DFT results

With r2SCAN on HSE06 geometries, we obtain for a Sr-for-Al substitution (Sr_Al) in wurtzite AlN [P63mc, hexagonal] (charge +2, spin 3/2, about Cs symmetry, nucleus: N with 3 Al at 1.90 to 1.94 Å and 1 Sr at 2.30 Å, with the most spin, mean of 3 alike) (remark: the ground state is unsure; in a test radical the isotropic part was over 25% off the all-electron value) an isotropic ¹⁴N hyperfine coupling a of 14.4 MHz and an axial ¹⁴N hyperfine coupling b (A∥ = a + 2b) of 11.3 MHz.

Calculations on a Mg-for-Ga substitution adjacent to a F-for-N substitution (Mg_Ga–F_N) in hexagonal GaN (charge 0, spin 1/2, about C1 symmetry, nucleus: N with 4 Ga at 1.93 to 1.95 Å, 1.95 Å from the atom with the most spin) with HSE06 (remark: this charge is never the stable one) yield an isotropic ¹⁴N hyperfine coupling a of 33.9 MHz, an axial ¹⁴N hyperfine coupling b (A∥ = a + 2b) of 3.54 MHz, a quadrupole coupling eQVzz/h of ¹⁴N of -0.09 MHz, a net spin on the atom (in its Voronoi cell) of 0.079 electrons, a net s spin on the atom (in its PAW sphere) of 0.011 electrons and a net p spin on the atom (in its PAW sphere) of 0.046 electrons.

Calculations on C on Si's site next to Ti on Si's site in β-Si3N4 [P63/m] (charge +1, spin 1/2, about C1 symmetry, nucleus: N with 2 Si at 1.72 Å, with the most spin) with PBEsol on HSE06 geometries yield an isotropic ¹⁴N hyperfine coupling a of 17.0 MHz, an axial ¹⁴N hyperfine coupling b (A∥ = a + 2b) of 30.9 MHz, a quadrupole coupling eQVzz/h of ¹⁴N of 4.18 MHz and a net spin on the atom (in its Voronoi cell) of 0.653 electrons.

Calculations on an Al-for-B substitution adjacent to an Al-for-B substitution (Al_B–Al_B) in h-BN (at the measured lattice, charge +1, spin 1/2, about C2 symmetry, nucleus: N with 2 B at 1.42 to 1.43 Å and 1 Al at 1.77 Å, 2.63 Å from the atom with the most spin, mean of 2 alike) with DD-PBE0 on HSE06 geometries yield an isotropic ¹⁴N hyperfine coupling a of 10.3 MHz, an axial ¹⁴N hyperfine coupling b (A∥ = a + 2b) of 4.74 MHz, a quadrupole coupling eQVzz/h of ¹⁴N of -1.42 MHz and a net spin on the atom (in its Voronoi cell) of 0.080 electrons.